DD-PBE0 on HSE06 geometries gives Lu on Hf's site in monoclinic HfO2 in P21/c (charge +1, spin 1, about C1 symmetry, nucleus: O with 3 Hf at 2.04 to 2.17 Å, 2.72 Å from the atom with the most spin) (remark: a lower, rearranged state exists) an isotropic ¹⁷O hyperfine coupling a of -5.92 MHz, an axial ¹⁷O hyperfine coupling b (A∥ = a + 2b) of -6.50 MHz, a quadrupole coupling eQVzz/h of ¹⁷O of -1.43 MHz and a net spin on the atom (in its Voronoi cell) of 0.078 electrons.
r²SCAN on HSE06 geometries gives the Na_Zn–Cu_Zn pair in B4 zinc monoxide (charge 0, spin 1, about Cs symmetry, nucleus: O with 1 Cu at 1.84 Å, 2 Zn at 1.97 Å and 1 Na at 2.25 Å, 1.84 Å from the atom with the most spin) (remark: in a test radical the isotropic part was over 25% off the all-electron value) an isotropic ¹⁷O hyperfine coupling a of -25.5 MHz and an axial ¹⁷O hyperfine coupling b (A∥ = a + 2b) of -16.7 MHz.
HSE gives Mn replacing Y in C-type yttrium sesquioxide (charge -1, spin 5/2, on the Y site with 6 O at a mean 2.28 Å, about S6 symmetry, nucleus: O with 3 Y at 2.22 to 2.29 Å and 1 Mn at 2.30 Å, 2.3 Å from the atom with the most spin, mean of 6 alike) an isotropic ¹⁷O hyperfine coupling a of -5.54 MHz, an axial ¹⁷O hyperfine coupling b (A∥ = a + 2b) of -0.85 MHz, a quadrupole coupling eQVzz/h of ¹⁷O of -1.62 MHz, a field-gradient asymmetry η of 0.08, a net spin on the atom (in its Voronoi cell) of 0.042 electrons and a net s spin on the atom (in its PAW sphere) of 0.003 electrons.
DD-PBE0 on HSE06 geometries gives the Va_O–Nb_Zr pair in monoclinic zirconium(IV) oxide (charge +2, spin 1/2, on the O site with 3 Zr at a mean 2.09 Å, about C1 symmetry, nucleus: O with 1 Nb at 2.00 Å and 3 Zr at 2.19 to 2.32 Å, 2.0 Å from the atom with the most spin) an isotropic ¹⁷O hyperfine coupling a of -5.18 MHz, an axial ¹⁷O hyperfine coupling b (A∥ = a + 2b) of -4.71 MHz, a quadrupole coupling eQVzz/h of ¹⁷O of 1.42 MHz and a net spin on the atom (in its Voronoi cell) of 0.029 electrons.
DD-PBE0 on HSE06 geometries gives the Va_Mg–Ti_Mg pair in rock-salt magnesium monoxide (charge -1, spin 1/2, about Cs symmetry, nucleus: O with 6 Mg at 2.08 to 2.14 Å, 4.69 Å from the atom with the most spin, mean of 2 alike) an isotropic ¹⁷O hyperfine coupling a of -0.36 MHz, an axial ¹⁷O hyperfine coupling b (A∥ = a + 2b) of -0.16 MHz, a quadrupole coupling eQVzz/h of ¹⁷O of 0.29 MHz and a net spin on the atom (in its Voronoi cell) of 0.000 electrons.
DD-PBE0 on HSE06 geometries predicts that the W_Hf–Ga_Hf pair in ordered Hf0.5Zr0.5O2 in Pc (polar orthorhombic phase, Hf and Zr in alternate (001) planes, charge -1, spin 1, about C1 symmetry, nucleus: O with 1 Ga at 2.07 Å, 1 W at 2.17 Å and 2 Zr at 2.17 to 2.31 Å, 2.17 Å from the atom with the most spin) has an isotropic ¹⁷O hyperfine coupling a of -1.25 MHz, an axial ¹⁷O hyperfine coupling b (A∥ = a + 2b) of -2.36 MHz, a quadrupole coupling eQVzz/h of ¹⁷O of -1.95 MHz and a net spin on the atom (in its Voronoi cell) of 0.045 electrons.
PBEsol on HSE06 geometries gives the Va_Si–F_O pair in zircon (ZrSiO4) (charge 0, spin 1/2, about Cs symmetry, nucleus: O with 1 O at 1.31 Å and 2 Zr at 2.17 to 2.84 Å, with the most spin, mean of 2 alike) an isotropic ¹⁷O hyperfine coupling a of -17.6 MHz, an axial ¹⁷O hyperfine coupling b (A∥ = a + 2b) of -81.3 MHz, a quadrupole coupling eQVzz/h of ¹⁷O of -13.2 MHz and a net spin on the atom (in its Voronoi cell) of 0.485 electrons.
HSE predicts that Mn on Ge's site in rutile GeO2 in P42/mnm (charge 0, spin 3/2, about D2h symmetry, nucleus: O with 2 Ge at 1.88 Å and 1 Mn at 1.91 Å, 1.91 Å from the atom with the most spin, mean of 2 alike) has an isotropic ¹⁷O hyperfine coupling a of 2.72 MHz, an axial ¹⁷O hyperfine coupling b (A∥ = a + 2b) of 2.25 MHz, a quadrupole coupling eQVzz/h of ¹⁷O of 8.08 MHz, a field-gradient asymmetry η of 0.15, a net spin on the atom (in its Voronoi cell) of -0.001 electrons and a net s spin on the atom (in its PAW sphere) of -0.001 electrons.
PBEsol on HSE06 geometries predicts that Rh on Ti's site in rutile TiO2 in P42/mnm (charge +1, spin 1, about Cs symmetry, nucleus: O with 1 Rh at 1.82 Å and 2 Ti at 2.15 to 2.16 Å, 1.82 Å from the atom with the most spin) has an isotropic ¹⁷O hyperfine coupling a of -5.50 MHz, an axial ¹⁷O hyperfine coupling b (A∥ = a + 2b) of -14.9 MHz, a quadrupole coupling eQVzz/h of ¹⁷O of -3.88 MHz and a net spin on the atom (in its Voronoi cell) of 0.369 electrons.
HSE gives the point defect Cr_Si in sinoite (disilicon dinitride oxide) (charge 0, spin 1, about C1 symmetry, nucleus: O with 1 Si at 1.63 Å and 1 Cr at 1.73 Å, 1.73 Å from the atom with the most spin) an isotropic ¹⁷O hyperfine coupling a of 3.69 MHz, an axial ¹⁷O hyperfine coupling b (A∥ = a + 2b) of 2.15 MHz, a quadrupole coupling eQVzz/h of ¹⁷O of -3.63 MHz, a field-gradient asymmetry η of 0.20, a net spin on the atom (in its Voronoi cell) of 0.015 electrons and a net s spin on the atom (in its PAW sphere) of -0.001 electrons.
DD-PBE0 on HSE06 geometries gives the Ga_Al–C_Al pair in α-aluminum(III) oxide (charge +2, spin 1/2, about C1 symmetry, nucleus: O with 4 Al at 1.88 to 2.04 Å, 2.43 Å from the atom with the most spin) an isotropic ¹⁷O hyperfine coupling a of -26.5 MHz, an axial ¹⁷O hyperfine coupling b (A∥ = a + 2b) of -25.0 MHz, a quadrupole coupling eQVzz/h of ¹⁷O of -0.94 MHz and a net spin on the atom (in its Voronoi cell) of 0.141 electrons.
PBEsol on HSE06 geometries predicts that Al on La's site next to N on O's site in hexagonal La2O3 in P-3m1 (charge 0, spin 1/2, on the O site with 6 La at a mean 2.73 Å, about Cs symmetry, nucleus: O with 1 Al at 1.80 Å and 3 La at 2.55 to 2.66 Å, 3.2 Å from the atom with the most spin, mean of 2 alike) (remark: this charge is never the stable one) has an isotropic ¹⁷O hyperfine coupling a of -3.68 MHz, an axial ¹⁷O hyperfine coupling b (A∥ = a + 2b) of -3.98 MHz, a quadrupole coupling eQVzz/h of ¹⁷O of -1.32 MHz and a net spin on the atom (in its Voronoi cell) of 0.026 electrons.
r²SCAN on HSE06 geometries gives the Si_Hf–La_Hf pair in zircon-type hafnium(IV) silicate (charge -2, spin 1/2, about C1 symmetry, nucleus: O with 1 Si at 1.60 Å and 1 Hf at 2.10 Å, 2.6 Å from the atom with the most spin) (remark: in a test radical the isotropic part was over 25% off the all-electron value) an isotropic ¹⁷O hyperfine coupling a of -62.1 MHz and an axial ¹⁷O hyperfine coupling b (A∥ = a + 2b) of -4.68 MHz.
PBEsol on HSE06 geometries gives B on Si's site next to Zr on Si's site in alpha-quartz SiO2 in P3221 (charge 0, spin 1/2, about C1 symmetry, nucleus: O with 1 B at 1.49 Å and 1 Si at 1.64 Å, 2.09 Å from the atom with the most spin) an isotropic ¹⁷O hyperfine coupling a of -19.2 MHz, an axial ¹⁷O hyperfine coupling b (A∥ = a + 2b) of -61.5 MHz, a quadrupole coupling eQVzz/h of ¹⁷O of 7.44 MHz and a net spin on the atom (in its Voronoi cell) of 0.380 electrons.
r²SCAN on HSE06 geometries gives the Va_B–O_N pair in hexagonal boron nitride (at the measured lattice, charge -1, spin 1/2, about C2v symmetry, nucleus: O with 2 B at 1.36 to 1.37 Å, part of the defect, 2.71 Å from the atom with the most spin) (remark: in a test radical the isotropic part was over 25% off the all-electron value) an isotropic ¹⁷O hyperfine coupling a of 5.58 MHz and an axial ¹⁷O hyperfine coupling b (A∥ = a + 2b) of 0.27 MHz.
HSE predicts that the Va_O–Mg_Ti pair in tetragonal strontium titanium trioxide in I4/mcm (charge +1, spin 1/2, on the O site with 4 Sr and 2 Ti at a mean 2.49 Å, about C1 symmetry, nucleus: O with 2 Ti at 1.95 to 2.23 Å and 3 Sr at 2.63 to 2.89 Å, with the most spin, mean of 2 alike) (remark: this charge is never the stable one; some of the distortion may be the host's own) has an isotropic ¹⁷O hyperfine coupling a of -47.4 MHz, an axial ¹⁷O hyperfine coupling b (A∥ = a + 2b) of -75.1 MHz, a quadrupole coupling eQVzz/h of ¹⁷O of -7.47 MHz, a field-gradient asymmetry η of 0.23, a net spin on the atom (in its Voronoi cell) of 0.474 electrons and a net s spin on the atom (in its PAW sphere) of 0.009 electrons.
DD-PBE0 on HSE06 geometries gives the point defect Ca_Ga in β-gallium sesquioxide in C2/m (charge 0, spin 1/2, on the Ga site with 6 O at a mean 2.00 Å, about C1 symmetry, nucleus: O with 3 Ga at 1.86 to 1.95 Å, 2.77 Å from the atom with the most spin) an isotropic ¹⁷O hyperfine coupling a of -7.66 MHz, an axial ¹⁷O hyperfine coupling b (A∥ = a + 2b) of -6.70 MHz, a quadrupole coupling eQVzz/h of ¹⁷O of 6.72 MHz and a net spin on the atom (in its Voronoi cell) of 0.035 electrons.